{"compound": "GeRu2O7", "space_group": "C222_1", "method": "r²SCAN+rVV10", "highest magnetic moment on any atom [μB]": 1.06, "magnetisation μ_0M [T]": 0.00, "absolute value of the spin polarization at E_F [%]": 0.00}